First-principles data

At the r²SCAN + one-dimensional multiphonon theory with HSE06 coupling level, Pt on Sn's site in rutile SnO2 (space group P42/mnm) (net spin 1 μB at charge +1 and 0 μB at charge 0) (remark: such values missed their lab check badly, and real capture can be far faster) shows a direct multiphonon-emission cross section for valence-band hole capture at 300 K, q = 0 of 5.2e-15 cm².
At the PBEsol on HSE06 geometries level, Hf substituting for La neighboring a missing O atom in A-lanthanum oxide (charge -3, spin 1, on the O site with 4 La at a mean 2.39 Å, about Cs symmetry, nucleus: La with 6 O at 2.38 to 3.01 Å, with the most spin) (remark: the ground state is unsure) shows a Voronoi atomic spin population ρ of 0.347 electrons.
At the vdW-DF2 level, PH3 adsorbed on TiN(111) with F occupying all sites of the next N layer (1.08 intact molecules per nm²) (remark: not checked against measurements; an idealized termination) shows an E_ads (negative for stable adsorption) of -0.17 eV.
At the r²SCAN+rVV10 level, an isolated slab with 6 metal-atom layers built from bulk P42/nmc ZrO2 in the (101) orientation (bare slab, Dy-doped in the central layers, 2 Zr replaced and 1 O removed per 45 Å² cell, indexed to a 3.6 × 3.6 × 5.2 Å cell) (remark: not checked against measurements; the doped film is only metastable; the k-mesh can miss a band edge; 4f levels left out) shows an ionisation energy on the higher-vacuum-level side of 7.14 eV, an ionisation energy on the lower-vacuum-level side of 7.10 eV, a depth of the conduction band minimum below the higher of the two surface vacuum levels of 2.90 eV, a χ (surface with lower E_vac) of 2.85 eV and a theoretical band gap E_g (counting any surface states) of 4.2 eV.
At the rev-vdW-DF2//r²SCAN+rVV10 level, the removal of one surface atom as Ru(g) on initially bare Ru(0001), after adsorbing 4.0 I per nm² (0.76 nm² cell) (remark: not checked against measurements; an upper bound) shows a ΔE_removal at the most favorable site found, with any ligands drawn from the surface of 8.66 eV.
At the HSE06 ΔSCF level, an Al atom (bonded to 3 O at 1.75 to 1.77 Å and 1 N at 1.88 Å; bonded to the added N; 1.8 Å into the amorphous Al2O3 from the interface) at an O vacancy with 2 N in place of 2 O beside it (charge +3; spin moment 1 μB; 0.5 Å into the amorphous Al2O3 from the interface) in a stack of a-Al2O3/a-InGaZnO4 stack (remark: atoms' shifts narrowly missed their lab check; one small model of the interface; the mean of any spin-split line; includes a wider rearrangement of the stack; an unsure alignment; atoms move off their sites; the frozen core made Al's shifts 12% off in test molecules) shows an E_B(Al 2p, with defect) − E_B(Al 2p, same atom without defect) of 0.62 eV.
According to r²SCAN+rVV10, H interstitial inside the layer of free-standing monolayer 1T-PtS2 (remark: the same atoms are lower as another defect; such values missed their lab check) has a (+1/0) CTL above the VBM of 0.11 eV, a (+1/0) CTL below the CBM of 1.95 eV, an ε(+1/0) vs. vacuum of -6.57 eV, a (0/−1) CTL above the VBM of 1.45 eV, a (0/−1) CTL below the CBM of 0.61 eV and an ε(0/-1) vs. vacuum of -5.23 eV.
At the PBEsol on HSE06 geometries level, S on P's site next to a vacancy of Ga in zinc-blende GaP (space group F-43m) (charge -1, spin 1/2, about Cs symmetry, nucleus: Ga with 4 P at 2.37 to 2.41 Å, 2.37 Å from the atom with the most spin, mean of 2 alike) shows a Voronoi atomic spin population ρ of 0.025 electrons.
According to RPBE//r²SCAN+rVV10, the removal of one surface atom as IrF4(g) on Ir(111), with a quarter layer of O in fcc hollows (2×2), after adsorbing 11.8 F per nm² (1.02 nm² cell) (remark: not checked against measurements; a rebuilt layer, which a real surface needn't reach; an upper bound; r2SCAN+rVV10's magnetism here may be an artefact) has a ΔE_removal at the most favorable site found, with any ligands drawn from the surface of 0.46 eV.
According to DD-PBE0 on HSE06 geometries, N on O's site next to N on O's site in monoclinic ZrO2 (space group P21/c) (charge +2, spin 1, on the O site with 3 Zr at a mean 2.09 Å and the O site with 3 Zr at a mean 2.09 Å, about C1 symmetry, nucleus: O with 3 Zr at 2.04 to 2.14 Å, 3.29 Å from the atom with the most spin) (remark: the ground state is unsure) has a Fermi contact hyperfine coupling a_iso of ¹⁷O of -3.44 MHz, an anisotropic ¹⁷O hyperfine coupling constant b (A∥ = a + 2b) of -1.96 MHz, a ¹⁷O NQCC of -0.65 MHz and a Voronoi atomic spin population ρ of 0.022 electrons.
At the DFT-LDA level, AbC/BcA-stacked SnSSe over SnSe2 (S, Sn and Se planes from the bottom up) (bottom-up stacking notation, uppercase anions, strained into a commensurate 1×1 cell) (remark: not checked against measurements) shows an energy difference ΔE from the AbC AbC configuration of 44.88 meV per unit cell, an interlayer spacing d (between the facing atomic planes) of 2.928 Å, an electrostatic potential offset between vacuum plateaus (top minus bottom) of 238.1 mV, a wavenumber of the rigid-layer shear mode of 13.6 cm⁻¹ and an interlayer breathing mode of rigid layers of 27.9 cm⁻¹.
According to PBEsol on r²SCAN+rVV10 geometries, a free-standing (111) slab of monoclinic (P21/c) HfO2 with 6 cation layers (bare surfaces, 1 Si at Hf sites per 49 Å² cell, dopants in the surface cation layer) (remark: not checked against measurements) has a Si solution energy E_sol (α-cristobalite as source, monoclinic HfO2 as by-product) of 0.397 eV per Si and a vacuum-level offset of the doped film minus that of the undoped film (dopant-side face relative to the opposite face) of 0.31 eV.
According to r²SCAN+rVV10, the etch step (*O)SiF3 + HF(g) + HF(g) → *OH + HF(g) + SiF4(g) (HF breaking the last Si-O back bond, with a second HF as the proton's relay; once the site has reacted with 2 HF) on α-quartz SiO2(10-10) with 7.6 vicinal silanols per nm² (1.31 nm² cell) (remark: not checked against measurements) has a co-adsorption energy of the two reactant molecules (negative if bound) of -1.24 eV, an energy of reaction for infinitely separated reactants and products of -0.22 eV, a reaction energy ΔE_r (free reactants to adsorbed products, desorption excluded) of -0.86 eV and a ΔE_des for removal of both gas-phase products of 0.64 eV.
At the ωB97M-V//ωB97X-D3(BJ) level, the gas-phase protolysis SnCl2 + CH3C(O)OH → Sn(CH3C(O)O)Cl + HCl shows an Eckart-barrier tunneling enhancement factor at the highest saddle point at 100 °C of 1, an Eckart-barrier tunneling enhancement factor at the highest saddle point at 200 °C of 1, an Eckart-barrier tunneling enhancement factor at the highest saddle point at 300 °C of 1 and an Eckart-barrier tunneling enhancement factor at the highest saddle point at 400 °C of 1.
According to r²SCAN+rVV10//rev-vdW-DF2, an adlayer of Cp on Si-terminated Mo5Si3(110) (1.68 nm² cell) (remark: not checked against measurements) has an average formation energy per adsorbed species at 4.2 per square nanometre, relative to CH4 and H2 in the gas phase of 6.21 eV, an average formation energy per adsorbed species at 4.8 per square nanometre, relative to CH4 and H2 in the gas phase of 6.47 eV and an average formation energy per adsorbed species at 6.0 per square nanometre, relative to CH4 and H2 in the gas phase of 6.83 eV.
At the HSE06 on r²SCAN geometries level, an O atom (bonded to 1 In and 3 Zn; to 1 In, 1 Ga and 2 Zn without the defect; 3.96 Å from the defect) at an O vacancy (charge +2; the missing O was bonded to 1 Ga and 2 Zn; nearest metals Zn at 2.3 Å, Zn at 2.4 Å, Zn at 2.9 Å, Ga at 3.0 Å and Ga at 3.1 Å) in amorphous InGaZnO_x (In/Ga/Zn molar ratio 1/3/6) (remark: such values missed their lab check; a learned potential made the glass; includes a lasting rearrangement of the glass) shows a C_Q (e²qQ/h) of ¹⁷O of 1.04 MHz.
At the PBEsol on HSE06 geometries level, Ir on Al's site in alpha-Al2O3 (space group R-3c) (charge -2, spin 1, about C3 symmetry, nucleus: O with 3 Al at 1.77 to 1.89 Å and 1 Ir at 2.13 Å, 2.13 Å from the atom with the most spin, mean of 3 alike) (remark: this charge is never the stable one) shows a Fermi contact hyperfine coupling a_iso of ¹⁷O of -21.8 MHz, an anisotropic ¹⁷O hyperfine coupling constant b (A∥ = a + 2b) of -5.34 MHz, a ¹⁷O NQCC of 1.93 MHz and a Voronoi atomic spin population ρ of 0.072 electrons.
At the r²SCAN+rVV10 level, a single W adatom on Cu(100) with Ir in a quarter of its top layer (remark: not checked against measurements; a lower site may have been missed; the adatom is metastable, as it's lower once it enters or rearranges the surface; it may sink or react before it hops; the adatom is partly embedded, or the surface buckles under it; the added element's arrangement is assumed) shows an exchange-mechanism migration barrier of the adatom at the surface of 0.146 eV.
At the HSE level, N substituting for O neighboring S substituting for O in zinc oxide (charge +2, spin 1/2, about C1 symmetry, nucleus: N with 1 S at 1.67 Å and 3 Zn at 2.05 to 2.09 Å, part of the defect and with the most spin) shows a ¹⁴N principal hyperfine coupling constant (smallest in magnitude) of -5.37 MHz, a principal component of A(¹⁴N) with the second-largest magnitude of -5.98 MHz, a principal ¹⁴N hyperfine coupling constant of largest magnitude of 61.1 MHz and a core-polarization contribution to the ¹⁴N isotropic hyperfine coupling constant of -22.7 MHz.
At the rev-vdW-DF2 level, SiH2(NEt2)2 adsorbed on bare Ta(110) (0.81 intact molecules per nm²) (remark: the same calculation in r2SCAN+rVV10 missed its lab check; at best metastable, as a reacted form is lower in r2SCAN+rVV10) shows an E_ads (negative for stable adsorption) of -2.92 eV.
At the LAK on r²SCAN geometries level, an O atom (bonded to 3 In; to 4 In without the defect; 2.81 Å from the defect) at interstitial H (charge -1; as a hydroxyl; nearest metals Ga at 2.4 Å, In at 2.7 Å, In at 2.7 Å, In at 2.9 Å and In at 3.1 Å) in amorphous InGaZnO_x (In/Ga/Zn molar ratio 4/1/1) (remark: such values missed their lab check; a learned potential made the glass; metals trap two of the electrons, and in HSE06 such forms are almost never as stable as charge +1; includes a lasting rearrangement of the glass) shows a C_Q (e²qQ/h) of ¹⁷O of -2.34 MHz.
At the ωB97X-D3(BJ) level, the homogeneous gas-phase protolytic reaction between Si(CH3)2(OCH3)2 and CH3OH producing Si(CH3)(OCH3)3 and CH4 shows a distance between the newly bonded Si and O atoms in the first product of 1.65 Å, a Mayer bond order of the new Si-O bond in the first product of 1.15, a Si Hirshfeld charge (first product) of 0.51 e, a length of the newly formed H–C bond in the second product of 1.10 Å and a Mayer bond order of the new H-C bond in the second product of 1.00.
At the rev-vdW-DF2 level, Si2H6* dissociation to 2 SiH3* on NbSi2(10-12) (Si-terminated) with a preadsorbed CH3O coverage of 7.8 nm⁻² (slab cell with a surface area of 1.53 nm²) (remark: this method missed its lab check on clean surfaces' barriers; the surface itself rearranges; the barrier may be too low, as DFT didn't follow the whole path) shows a TS energy vs. gas-phase reactant of 2.67 eV.
According to r²SCAN+rVV10, a shorted capacitor of tetragonal (P42/nmc) HfO2 (100) between O-ended RuO2(100) electrodes (8 cation planes thick, clamped to the polar phase's lattice, pseudocubic indices, fourfold axis in the plane along the polar phase's long axis, rutile RuO2 strained to fit the film, abrupt single-domain model, at the narrower of its two interfaces) (remark: not checked against measurements; the film's middle turned polar; an electrode reconstructed; the film reconstructed here) has an areal density of contacts between hafnium in the film and ruthenium in the electrode of 15.3 per nm², a min. contact length (film Hf to electrode Ru) of 2.88 Å and a mean contact distance d(Hf_film–Ru_electrode) of 3.34 Å.
At the r²SCAN+rVV10 level, the etch reaction Fe(s) + 2 HCl(g) + N2H4(g) → FeCl2(N2H4)(g) + H2(g) of bulk Fe (space group Im-3m) shows an overall reaction energy per removed atom of -0.78 eV.
At the r²SCAN level, a Ga antisite on the As site neighboring Zn substituting for Ga in gallium arsenide (charge -1, atom: Ga with 3 Ga at 2.38 Å and 1 Zn at 3.07 Å, part of the defect) shows a ground-state Bader charge of Ga of 0.05 e and a change in Ga Bader charge relative to the perfect crystal of -0.62 e.
At the rev-vdW-DF2 level, Rh(hfac)(CO)2 adsorbed on Rh(211) precovered with 1.1 hfac per nm² (1.78 nm² cell, hfac: hexafluoroacetylacetonate) shows a net atoms-in-molecules (AIM) charge of the adsorbate of -1.03 e, a work function change upon adsorption, ΔΦ of 0.25 eV and a highest harmonic vibrational frequency of the adsorbate of 3070 cm⁻¹.
At the HSE06-D3(BJ)//r²SCAN+rVV10 level, the ligand transfer O* + SF4 → O-SF3* + F*, which hands F to a top Sc atom (originally bonded to 5 O) on clean Sc2O3(111) slab with the bixbyite structure (1.67 nm² slab cell) (remark: not checked against measurements; a barrierless path may exist; the ligand ends on another atom) shows a forward activation barrier starting from the adsorbed reactant of 0.04 eV, an E_TS relative to the separated reactants of -0.95 eV and a reverse barrier of 0.88 eV.
At the optB88-vdW//rev-vdW-DF2 level, the reaction Mo(PhEt)2* → Mo(PhEt)* + PhEt* on Mo(321) precovered with 0.6 PhEt per nm² (1.67 nm² cell, PhEt: ethylbenzene) (remark: the same calculation in rev-vdW-DF2 missed its lab check on clean surfaces' barriers; an adsorbate's ring lies on the surface, and has nearly left its metal) shows an E_TS − E_IS, with the adsorbed reactant as initial state of 0.34 eV.
At the r²SCAN level, an O atom (bonded to 2 In and 2 Ga; 2.79 Å from the defect) at interstitial H (charge +1; as a hydroxyl; nearest metals Ga at 2.5 Å, Zn at 2.6 Å, Zn at 2.8 Å, In at 2.9 Å and In at 2.9 Å) in amorphous InGaZnO_x (In/Ga/Zn molar ratio 2/3/1) (remark: such values missed their lab check; a learned potential made the glass; the sign means little, as η is near 1) shows a C_Q (e²qQ/h) of ¹⁷O of 2.78 MHz and a η (EFG) of 0.98.
At the LAK on r²SCAN geometries level, an O atom (bonded to 1 In, 1 Ga and 1 Zn; 3.05 Å from the defect) at an O vacancy holding one H (charge +1; as H on metal; the missing O was bonded to 2 In, 1 Ga and 1 Zn; nearest metals Ga at 1.7 Å, In at 2.2 Å, In at 2.5 Å, Zn at 2.5 Å and Ga at 3.2 Å) in amorphous InGaZnO_x (In/Ga/Zn molar ratio 2/1/3) (remark: such values missed their lab check; a learned potential made the glass) shows a C_Q (e²qQ/h) of ¹⁷O of 3.82 MHz.
According to r²SCAN on r²SCAN+rVV10 geometries, the reaction Si-C + H2S → Si-SH + H-C of one molecule with one Si-C bond in organosilicate glass (SiCOH) with CH2 as a quarter of its bridges (modelled as Si32C16O48H32) (at one 1.86 Å bond picked as typical, with the attacked Si bonded to 2 O and 2 C, and the leaving C to 2 H and 2 Si at angles of 107°, 110° and 115° to the bond) (remark: not checked against measurements; the glass is a bond-switching model) has a reactant complex energy with respect to the isolated molecule and the empty glass of -0.18 eV.